monoclinic BiAlB2O6 (C2, no. 5), element: B; r2SCAN, with a core hole; mean B 1s core-level binding energy from core-hole calculations: 189.06 eV; site-to-site spread in B 1s binding energy (max − min): 0.00 eV